{"compound": "cubic BN", "system": "defect pair of C at the B position and S at the N position, charge +1, C3v symmetry", "method": "PBEsol at r²SCAN's lattice", "mean separation of the defect's carbon atom from 3 neighbouring nitrogen atoms [angstrom]": 1.462}